Compound; Space group; Theory; E_f [eV atom⁻¹]
Cs2HgAlBr5; I4mm; r2SCAN+rVV10; -1.50
AgSc₃S; Pnma; r2SCAN; -0.95
Al₂IrFe; I4/mmm; r2SCAN; -0.62
Pd₂NiMg; P4/mmm; r2SCAN; -0.35
BiLa₆O₁₂; R3̄; r2SCAN; -3.12
Ag₃SbTe₄; Pmn2₁; r2SCAN+rVV10; 0.00
Mo₂ZrB₄; Immm; r2SCAN; -0.68
AlZn₂Ca₂; C2/m; r2SCAN; -0.30
Zn₁₀AuPt₄; R3̄m; r2SCAN; -0.36
AlCa₂Li; Fm3̄m; r2SCAN; -0.17
Tc₂Pu₂Ge₂C; C2/m; r2SCAN; -0.50
Fe5Rh3; Im-3m; r2SCAN; -0.21
Cu5Se2S2; Cm; r2SCAN; -0.16
Ca2LaAg2Al7; R-3m; r2SCAN; -0.39
Ag14ZnGe; Amm2; r2SCAN; 0.04
MoFeF₅; C2/c; r2SCAN+U; -2.62